Calculated properties

1. WMnMoAl intermetallic (space group F-43m): DFT (r2SCAN) N(E) within ~0.2 eV of E_F 0.766 states/eV per atom, mean Fermi velocity ⟨v_F⟩ 3.190 10⁵ m/s, degree of spin polarisation around E_F -8.44 %, largest local magnetic moment (spin contribution) 3.420 μ_B
2. Sc3RuAg2 (space group P4/mmm): DFT (r2SCAN) N(E) within ~0.2 eV of E_F 0.599 states/eV per atom